DFT results

Task: estimate the hybrid DFT (HSE06) result for a Si vacancy near the interface of SiO2 on the polar faces of 4H-SiC (model 4) (3.8 Å into the 4H-SiC from interface 2, the C face, (000-1), of 4H-SiC against SiO2, at a site bonded to 4 C) (remark: one site in one model; one charge is only metastable; this method missed its lab check).
Answer: optical charge-transition level from charge -3 to -4, relative to the 4H-SiC VBM 3.72 eV, lattice relaxation energy following the vertical -3 → -4 transition 0.45 eV, optical charge-transition level from charge -4 to -3, relative to the 4H-SiC VBM 2.89 eV, lattice relaxation energy following the vertical -4 → -3 transition 0.37 eV and mass-weighted displacement ΔQ between charge states -3 and -4 0.9 amu^½ Å